Calculated properties

[derived from r2SCAN and from the RPA on the volume (on PBEsol's orbitals)] RbCsAt2 in I41/amd, No. 141: RPA contraction = 5.0 %
[derived from r2SCAN and from the RPA on the volume (on PBEsol's orbitals)] RbCsI2 in P4/mmm, No. 123: RPA contraction = 4.4 %